Simulation summary

conversion of adsorbed CpIr(cod) into adsorbed CpIr(cyclo[CCH<sub>2</sub>CH<sub>2</sub>CHCHCH<sub>2</sub>CH<sub>2</sub>CH]) plus adsorbed H on iridium (211), cod: 1,5-cyclooctadiene
functional: harmonic transition-state theory on r2SCAN+rVV10//rev-vdW-DF2
remark: the same calculation in rev-vdW-DF2 missed its lab check on barriers; the barrier may be far too high, as the path may not begin at the reactant's lowest pose
log10 of the backward rate constant in s⁻¹ (300 °C, per site at unit coverages): -10.8